Calculated properties

tetragonal Ga2S3 in I41md, Ge(Ga), substituted fraction x = 1/16 by r2SCAN meta-GGA => calculated maximum gap around the Fermi energy 1.388 eV, calculated ε(lowest unoccupied) − ε(highest occupied) 0.550 eV; vs experimental value: undoped Ga2S3 (Cc): band gap 3.2 eV